Simulation summary

PBEsol+D3(BJ) predicts that Zn4SSe2Te [Amm2] has a hole effective mass mh* harmonically averaged over directions of 0.217 m₀.
r²SCAN gives Mg3Sc3Rh2 [P-62m] a mean density of states in a window of roughly ±0.4 eV centred on EF of 0.684 states/eV per atom.
HISS gives the (001) facet of PaCl4 (protactinium tetrachloride) [I4_1/amd, no. 141] (slab thickness = 9.4 Å) a net magnetic moment μ of 0.20 μB/atom.
PET-OMat-S (machine-learned potential) predicts that a neutral vacant Hg site (Va_Hg) (site 1 of 3) in cadmium mercury zinc sulfide CdHg3Zn4S8 [P3m1, no. 156] (48-atom supercell, referenced to the pure elements) has a defect formation enthalpy ΔHf of 1.80 eV.
GGA-PBEsol gives the (11-20) surface of PtSeTe [P3m1] (3.9 Å film) a specific surface energy of 0.72 J/m^2.
r2SCAN+D3(BJ) predicts that ordered Sb2Se1.5Te1.5 [Cm, no. 8] has an average spacing between adjacent layers of 10.04 angstrom.
r²SCAN predicts that Ag2ClF2 [Fddd, no. 70] has a unit-cell parameter a of 7.764 angstrom, a b of 9.012 angstrom and a c-axis lattice parameter of 9.616 angstrom.
rev-vdW-DF2 gives a Br substitutional on O (Br_O) (3-fold site) in M-yttrium tantalate [C2/c, no. 15] (1 out of 16) a net μ_spin per cell of 1 μ_B.
HSE predicts that the gallium aluminum indium antimonide Ga3Al20InSb24 [P31m, no. 157] has a unit-cell parameter a of 7.547 angstrom and a c-axis lattice parameter of 28.70 angstrom.
AM05 predicts that a neutral Ti-on-Si antisite (Ti_Si) (next to 5 Si, 1 Ti, 3 W and 1 Zr) in zirconium titanium tungsten silicide ZrTiW2Si8 [C222, no. 21] (24-atom supercell, referenced to the pure elements) (remark: doubtful: it includes the strain energy of another functional's geometry) has a defect formation enthalpy ΔHf of 0.80 eV.
vdW-DF3-opt2 gives the tantalum molybdenum sulfide TaMoS4 [Pmma, no. 51] a mean density of states in a window of roughly ±0.4 eV centred on EF of 0.490 states/eV per atom.
r²SCAN gives a neutral Y-on-Fe antisite in Y2Fe2CSi2 [C2/m] (28-atom cell) a mean density of states in a window of roughly ±0.4 eV centred on EF of 0.510 states/eV per atom.
HSE gives a neutral vacant O site (Va_O) (next to 3 Ge and 1 Mg) in Mg2Ge3O8 [P6_3mc, no. 186] (26-atom supercell, referenced to the pure elements) (remark: doubtful: it includes the strain energy of another functional's geometry) a defect formation enthalpy ΔHf of 5.68 eV.
r²SCAN gives the (11-20) surface of Nb4ZnSnC2 [P-6m2] (4.8 Å film) a work function φ of 3.94 eV.
LDA gives a neutral P-on-As antisite (site 1 of 3) in Ga6PAs5 [R3] (24-atom cell, from the pure elements) (remark: doubtful: it includes the strain energy of another functional's geometry) a defect formation enthalpy ΔHf of -0.08 eV.
r²SCAN predicts that the rubidium telluride RbTe [P-62m, no. 189] has an average volume per atom of 48.2 Å^3/atom.